{"compound": "scandium oxyhydroxide", "space_group": "No. 87", "method": "r²SCAN", "density [g cm⁻³]": 2.69, "energy relative to competing phases [meV atom⁻¹]": 52, "E_coh per atom [eV atom⁻¹]": 5.78, "measured": "ScO(OH) (orthorhombic, Cmcm): density 3020 kg/m³"}